DFT results

When the reaction O-Ta(NMe2)3(OH)* + H2O → O-Ta(NMe2)2(OH)2* + HNMe2 (co-reactant's ligand exchange; following O-H* + Ta(NMe2)5 → O-Ta(NMe2)4* + HNMe2 and then O-Ta(NMe2)4* + H2O → O-Ta(NMe2)3(OH)* + HNMe2; the grafted Ta is bonded to one O of the surface) on hydroxylated α-cristobalite SiO₂(101) (single silanols, 4.9 OH/nm²) (calculated in a cell of 1.63 square nanometers) is calculated with rev-vdW-DF2//r²SCAN+rVV10 (remark: r2SCAN+rVV10 missed its lab check on barriers), the E(TS) − E(adsorbed reactants) is 0.54 eV, the ΔETS (vs. separated reactants) is -0.43 eV, the E(TS) − E(adsorbed products) is 1.04 eV and the overall energy barrier including desorption (largest rise from any state to a subsequent one) is 0.99 eV.